Calculated properties

Sc3Hf2TaRu6 (Cmmm); SevenNet-l3i5 (machine-learned potential); frequency of the lowest Γ-point optical mode (negative values denote imaginary frequencies) 76.11 cm⁻¹
Ba2Cu2SeTe2 (C2/m, #12); PET-OMat-S (machine-learned potential); frequency of the lowest Γ-point optical mode (negative values denote imaginary frequencies) 30.15 cm⁻¹
C7H7NO3S (P-1, #2), under 2 GPa; r2SCAN+D3(BJ); frequency of the lowest Γ-point optical mode (negative values denote imaginary frequencies) 57.08 cm⁻¹
C8H6F3NO (P-1), at 3 GPa; r2SCAN+D3(BJ); frequency of the lowest Γ-point optical mode (negative values denote imaginary frequencies) 59.17 cm⁻¹
Co5Mn2Ni3 (Amm2, #38); SevenNet-l3i5 (machine-learned potential); frequency of the lowest Γ-point optical mode (negative values denote imaginary frequencies) 76.65 cm⁻¹
CoGeTi (P63mc, #186); GGA-PBEsol; frequency of the lowest Γ-point optical mode (negative values denote imaginary frequencies) 133.6 cm⁻¹
RhSn2 (Fm-3m, #225); PET-MAD-S 1.6 (machine-learned potential); frequency of the lowest Γ-point optical mode (negative values denote imaginary frequencies) 145.2 cm⁻¹
C4H5N3O2 (P1, #1), under 3 GPa; r2SCAN+D3(BJ); frequency of the lowest Γ-point optical mode (negative values denote imaginary frequencies) 105.1 cm⁻¹
Co2Pd2Si (Cmmm, #65); PET-OMat-S (machine-learned potential); frequency of the lowest Γ-point optical mode (negative values denote imaginary frequencies) 107.3 cm⁻¹
Bi2CdGe2 (I4/mmm, #139); r²SCAN; frequency of the lowest Γ-point optical mode (negative values denote imaginary frequencies) -48.77 cm⁻¹
Ag2PdO2 (Immm), -1% biaxial strain in the (010) plane; PET-MAD-S 1.6 (machine-learned potential); frequency of the lowest Γ-point optical mode (negative values denote imaginary frequencies) 29.70 cm⁻¹
Ge2HfN8Si3 (Cc, #9); PET-MAD-S 1.6 (machine-learned potential); frequency of the lowest Γ-point optical mode (negative values denote imaginary frequencies) 91.23 cm⁻¹
HfO5W (Cm, #8); PET-OMat-S (machine-learned potential); frequency of the lowest Γ-point optical mode (negative values denote imaginary frequencies) 34.50 cm⁻¹
ZrPo (P63/mmc), +0.5% uniaxial strain along [1-100]; PET-MAD-S 1.6 (machine-learned potential); frequency of the lowest Γ-point optical mode (negative values denote imaginary frequencies) 95.95 cm⁻¹
CsAsO2 (P3121); GGA-PBEsol; frequency of the lowest Γ-point optical mode (negative values denote imaginary frequencies) -78.15 cm⁻¹; mean electronic dielectric constant ε∞ 4.023; isotropically averaged refractive index n(λ → ∞) 2.006; double refraction (ne − no) 0.087
Cl6MnNa2Zn (R3, #146); PET-OMat-S (machine-learned potential); frequency of the lowest Γ-point optical mode (negative values denote imaginary frequencies) 67.11 cm⁻¹
C28H18N2O2 (P21/c, #14); rVV10; frequency of the lowest Γ-point optical mode (negative values denote imaginary frequencies) 22.17 cm⁻¹
C2CoPu (Amm2, #38), biaxially strained by +2.25% in the (001) plane; GGA-PBEsol; frequency of the lowest Γ-point optical mode (negative values denote imaginary frequencies) 162.9 cm⁻¹
Ag9Li (Pmmm, #47); GGA-PBEsol; frequency of the lowest Γ-point optical mode (negative values denote imaginary frequencies) 25.31 cm⁻¹
Fe3Mn (P2/m, #10); PET-OMat-S (machine-learned potential); frequency of the lowest Γ-point optical mode (negative values denote imaginary frequencies) 158.5 cm⁻¹
CS2 (Cmce, #64); rVV10; frequency of the lowest Γ-point optical mode (negative values denote imaginary frequencies) 42.14 cm⁻¹
Al2Ga3N4Sb (Cm, #8); PET-OMat-S (machine-learned potential); frequency of the lowest Γ-point optical mode (negative values denote imaginary frequencies) 89.39 cm⁻¹
Bi2Sn2Zn (I4/mmm, #139); GGA-PBEsol; frequency of the lowest Γ-point optical mode (negative values denote imaginary frequencies) -67.88 cm⁻¹
Ag7Cu (I4/mmm, #139); SevenNet-l3i5 (machine-learned potential); frequency of the lowest Γ-point optical mode (negative values denote imaginary frequencies) 70.62 cm⁻¹
NbS2, sheet, +2% uniaxial strain in its plane, at right angles to a shortest lattice vector; GGA-PBEsol; frequency of the lowest Γ-point optical mode (negative values denote imaginary frequencies) 226.2 cm⁻¹
Ga2MnNi (P4/mmm, #123); MACE-MPA-0 (machine-learned potential) (remark: doubtful: it relaxed to a cell whose proportions differ from the given one's by over 8%); frequency of the lowest Γ-point optical mode (negative values denote imaginary frequencies) 117.4 cm⁻¹
Co4AgSn5 (P4/mmm); r²SCAN (remark: doubtful); frequency of the lowest Γ-point optical mode (negative values denote imaginary frequencies) -42.48 cm⁻¹
Cu3TlS6 (Cmmm); MACE-MPA-0 (machine-learned potential); frequency of the lowest Γ-point optical mode (negative values denote imaginary frequencies) 47.50 cm⁻¹
LuSc5Se4Te4 (P-1); MACE-MPA-0 (machine-learned potential); frequency of the lowest Γ-point optical mode (negative values denote imaginary frequencies) 45.18 cm⁻¹
Y2Mg3Si2 (C2/m); PET-OMat-S (machine-learned potential); frequency of the lowest Γ-point optical mode (negative values denote imaginary frequencies) 113.9 cm⁻¹
Al4Ir5Mn (P4/mmm, #123); MACE-MPA-0 (machine-learned potential); frequency of the lowest Γ-point optical mode (negative values denote imaginary frequencies) 62.27 cm⁻¹
CoGaMg (P4/nmm, #129); GGA-PBEsol; frequency of the lowest Γ-point optical mode (negative values denote imaginary frequencies) 124.5 cm⁻¹